With HSEsol, we obtain for the (010) surface of Na2CrF4 (P21/c) (18.7 Å film) a calculated band-gap energy of 3.29 eV.
With LDA, we obtain for a neutral O vacancy (site 1 of 3) in InScO3 (R3m) (35-atom cell, from the pure elements) (remark: doubtful: it includes the strain energy of another functional's geometry) an E_f of 6.81 eV.
Calculations on the (11-20) surface plane of YSc2N (yttrium scandium nitride) (R-3m) (4.9 Å film) with HSE06 yield a WF of 3.16 eV.
With HSE12, we obtain for the (001) surface plane of intermetallic BaPt4In6 (I-42m) (5.0 Å film) (remark: doubtful: it includes the strain energy of another functional's geometry) a surface energy per unit area of 1.04 J/m^2.
With r2SCAN+rVV10, we obtain for Rb4ICl7 (Amm2) (remark: doubtful) an electron effective mass of 1.43 m_e.
With HSE06, we obtain for neutral La(Y) (site 1 of 2) in LaY3As4 (lanthanum yttrium arsenide) (Cmmm) (32-atom cell) a D(E) averaged from about 0.4 eV below to about 0.4 eV above EF of 0.064 states/eV per atom.
With HSE06, we obtain for Sn(Si) in Sc3SiC (Pm-3m) (1 in 8) a substitution energy of -0.57 eV.
Calculations on the (001) surface plane of TiPdSi (titanium palladium silicide) (Pnma) (3.7 Å film) with HSE06 yield a WF of 3.70 eV.
Calculations on neutral V(Cu) (next to 6 Au, 4 Cu and 2 Pt) in intermetallic PtAu5Cu6 (Immm) (36-atom cell, from the pure elements) with PET-OMat-S (machine-learned potential) yield an E_f of 0.72 eV.
With HSE06, we obtain for Mg5Zn2O7 (Immm) a unit cell dimension a of 2.989 Å, a cell parameter along the b axis of 4.220 Å and a c of 20.91 Å.
With HSE06, we obtain for the (100) surface plane of intermetallic SrScIn (P4/nmm) (9.8 Å film) an E_vac − E_CBM of 3.01 eV.
Calculations on the (11-20) surface plane of intermetallic PtPd3 (P-6m2) (8.2 Å film) with HSE06 yield a WF of 4.81 eV.
Calculations on Cd(Bi) (3-fold site) in laitakarite (Bi4Se3) (R-3m) (1 in 16) with PET-OMAD-S+D3(BJ) (machine-learned potential) yield a substitution energy of 0.67 eV.
Calculations on the (010) surface of Cs2BaSn2S4 (C2/m) (6.2 Å film) with PET-OMAD-S (machine-learned potential) yield a surface energy per unit area of 0.35 J/m^2.
With HISS+SOC, we obtain for the (001) surface plane of Li3Ba2NbN4 (lithium barium niobium nitride) (C2/c) (14.3 Å film) a VBM depth below vacuum of 3.70 eV.
With r2SCAN, we obtain for neutral V(Ni) (4-fold site) in Ca2Ni3GaGe4 (calcium nickel gallium germanide) (P-4m2) (30-atom cell) a D(E) averaged from about 0.4 eV below to about 0.4 eV above EF of 0.407 states/eV per atom.